Computed values

| Compound | System | Functional | Remark | Result |
|---|---|---|---|---|
| bare W(110) vs. monoclinic ZrO2(-111) hydroxylated to 4.5 nm⁻² bridging OH | initial uptake of tetrakis(dimethylamido)hafnium after the inhibitor bis(dimethylamino)dimethylsilane (100 Pa; a layer with a one-molecule gap in each cell wherever it stays), precursor at 10 Pa | transition-state theory on optB88-vdW//r2SCAN+rVV10 (no better than guessing on published processes) | r2SCAN+rVV10 missed its lab check on sticking probabilities; first steps on ideal surfaces, not a film's selectivity; this approach missed its lab check on selectivity; uptake on W(110) may be too high | orders of magnitude by which uptake on W(110) is faster than on ZrO2 at 150 °C 0.0; orders of magnitude by which uptake on W(110) is faster than on ZrO2 at 250 °C 0.0 |
| hydroxylated monoclinic HfO2(-111), with 2.3 terminal OH and 2.3 bridging OH per nm² | C atom (bonded to 2 H, C and Al, and to Hf of the surface) of intact adsorbed AlEt3, coverage 0.76 per nm² | r2SCAN+rVV10 | a bond of the surface opens | smallest bond length d(C–H) 1.10 Å; maximum bond distance r_max(C–H) 1.11 Å; C–C bond length 1.54 Å; d_C-Al 2.09 Å; C–Hf bond length to the surface 2.60 Å; vertical distance above the highest heavy atom of the adsorbate-free surface 0.9 Å |